bare W(110) versus amorphous Si3N4 with 4.3 NH2 and 4.3 NH per nm², initial uptake of triisobutylaluminium with no inhibitor, precursor at 10 Pa by transition-state theory on optB88-vdW//r2SCAN+rVV10 (no better than guessing on published processes) (remark: r2SCAN+rVV10 missed its lab check on sticking probabilities; first steps on ideal surfaces, not a film's selectivity; one patch of a glass that a learned potential made; the slab has a lower form; this approach missed its lab check on selectivity; uptake on Si3N4 is rough; uptake on W(110) may be too high) → log10 of the uptake rate on W(110) over that on Si3N4 (150 °C) 0.0, log10 of the uptake rate on W(110) over that on Si3N4 (250 °C) 0.9